Simulation summary

r²SCAN ΔSCF run on amorphous InGaZnO4 (cooled at 3 K/ps), O atom (neighbours Zn at 2.13 Å (which has 4 O), In at 2.16 Å (5 O), In at 2.16 Å (4 O), In at 2.28 Å (5 O); 2.83 Å from the defect) at an O vacancy (charge +2; the missing O was bonded to 3 In; nearest metals In at 2.2 Å, In at 2.3 Å, In at 2.4 Å, Zn at 2.8 Å and Ga at 3.4 Å) (remark: not checked against measurements; a learned potential made the glass; includes a lasting rearrangement of the glass; without the cell's charged background, about 0.2 eV higher per unit of positive charge) finished: O 1s core-level shift (CLS) from the mean O binding energy in the pristine film = 0.70 eV
r²SCAN ΔSCF on HSE06 geometries run on Al2O3 on (0001)-oriented Al0.25Ga0.75N, O atom (bonded to 4 Al at 1.85 to 1.97 Å; 2.2 Å from the defect's centre; 2.6 Å into the amorphous Al2O3 from the interface at the Ga face (0001) of Al0.25Ga0.75N) at an O vacancy (charge 0; 0.8 Å into the amorphous Al2O3 from the interface at the Ga face (0001) of Al0.25Ga0.75N) in a stack (remark: atoms' shifts narrowly missed their lab check; one small model of the interface; the glass has partly ordered) finished: O 1s chemical shift from the average binding energy in the bulk-like region of the amorphous Al2O3 in the absence of the defect = 0.95 eV
r²SCAN ΔSCF on HSE06 geometries run on bilayer of a-Y2O3 on top of a-SiO2, O atom (bonded to 2 Si at 1.61 to 1.63 Å with an angle of 121°; 5.8 Å into the amorphous SiO2 from the interface) in a stack (remark: atoms' shifts narrowly missed their lab check; one small model of the interface; includes this model's interface dipole) finished: EB − ⟨EB⟩ for O 1s (average taken inside the amorphous Y2O3) = 3.28 eV
r²SCAN ΔSCF on r²SCAN+rVV10 geometries run on 2×1-reconstructed Si(100) slab with both atoms of every dimer singly F-terminated, O atom (in C2H4O2; bonded to C, and to Si of the surface) of reacted acetic acid (inserted into a surface Si-Si bond), coverage 0.85 × 10¹⁴ cm⁻² (remark: not checked against measurements; other products may be lower) finished: O 1s core-electron binding energy shift (ΔCEBE) relative to O bound to C in an isolated AcOH molecule = -0.17 eV, ΔBE_initial(O 1s) vs. O bonded to C in AcOH(g) = 2.46 eV, O 1s final-state shift (screening part only) vs. C-bonded O in AcOH(g) = -2.63 eV
HSE06 ΔSCF run on SiO2 on (110)-oriented Si0.75Ge0.25 strained to match the silicon lattice, O atom (bonded to 2 Si at 1.62 to 1.63 Å with an angle of 131°; 5.9 Å into the amorphous SiO2 from the interface) in a stack (remark: atoms' shifts narrowly missed their lab check; one small model of the interface) finished: EB − ⟨EB⟩ for O 1s (average taken inside the amorphous SiO2) = 0.08 eV
r²SCAN ΔSCF on HSE06 geometries run on SiO2 on the polar faces of Al0.25Ga0.75N, O atom (bonded to 2 Si at 1.71 to 1.73 Å and 1 Ga at 2.22 Å; 1.4 Å into the amorphous SiO2 from the interface at the metal face (0001) of Al0.25Ga0.75N) in a stack (remark: atoms' shifts narrowly missed their lab check; one small model of the interface) finished: EB − ⟨EB⟩ for O 1s (average taken inside the amorphous SiO2) = 0.35 eV
LAK ΔSCF on r²SCAN geometries run on W(001)/o-Hf0.5Zr0.5O2/W(001) heterostructure with excess O at an areal density of 6.0 nm⁻², O atom (bonded to 1 W at 2.05 Å and 2 Zr at 2.14 to 2.19 Å; 2.6 Å from the defect's centre; 2.0 Å into the orthorhombic Hf0.5Zr0.5O2 from the electrode's outer plane that the polarization points towards) at H on O's site (1.1 Å outside the electrode's outer plane that the polarization points towards) in a stack (remark: atoms' shifts narrowly missed their lab check; one small model of the interface; the stack has a lower, rebuilt form; includes a wider rearrangement of the stack; the shift's zero is unsure by a few tenths of an eV) finished: core-level O 1s binding-energy shift (relative to the mean line 3 to 5.5 Å from the metal in the orthorhombic Hf0.5Zr0.5O2 without the defect) = -0.29 eV
HSE06 ΔSCF on r²SCAN+rVV10 geometries run on dehydrated amorphous SiO2 with strained, exposed Si sites and 1.4 free OH/nm², O atom (in C2H4O; bonded to C, and to Si of the surface) of reacted MeCHO (inserted into a surface Si-O bond), coverage 0.69 × 10¹⁴ cm⁻² (remark: not checked against measurements; one small patch, and a learned potential made the glass; the surface is metastable, as it has a lower form; other products may be lower) finished: core-level O 1s binding-energy shift (relative to O bonded to C in gaseous MeCHO) = -0.49 eV
HSE06 ΔSCF run on HfO2/SiO2 on Si(001) (model 2), O atom (bonded to 2 Si at 1.64 to 1.65 Å with an angle of 152°; 1.6 Å from the defect's centre; 0.1 Å into the Si from the Si/SiO2 interface at the channel's lower face) at a Si dangling bond (backed by two Si and one O) (charge 0; spin moment 1 μB; 0.6 Å into the Si from the Si/SiO2 interface at the channel's lower face) in a stack (remark: atoms' shifts narrowly missed their lab check; one small model of the interface; the mean of any spin-split line; includes this model's interface dipole) finished: ΔEB(O 1s) relative to the average inside the defect-free amorphous SiO2 on the upper channel surface = -1.53 eV
r²SCAN ΔSCF run on rutile titanium dioxide in P42/mnm, No. 136, Mg-for-Ti substitution, charge -2, atom: O with 2 Ti at 1.87 to 1.88 Å and 1 Mg at 2.04 Å, 2.0 Å from the defect (remark: such values missed their lab check) finished: O 1s core-level shift (CLS) referenced to the ideal bulk crystal = -0.20 eV, initial-state contribution to the O 1s core-level shift relative to the perfect crystal = -0.32 eV, final-state term of the O 1s CLS (referenced to the defect-free bulk) = 0.12 eV
r²SCAN ΔSCF run on amorphous In-Zn-O with In:Zn = 1:3, O atom (neighbours Zn at 1.90 Å (which has 4 O), In at 2.12 Å (5 O), Zn at 2.17 Å (5 O), In at 2.18 Å (6 O)), defect-free, melt-quenched sample 3 (remark: not checked against measurements; a learned potential made the glass) finished: O 1s core-level shift (CLS) from the mean O binding energy in the pristine film = 0.22 eV
HSE06 ΔSCF on r²SCAN geometries run on MgO in Fm-3m, B on Mg's site, charge +1, atom: O with 5 Mg at 2.00 to 2.06 Å, 2.9 Å from the defect (remark: such values missed their lab check) finished: O 1s core-level shift (CLS) referenced to the ideal bulk crystal = -0.39 eV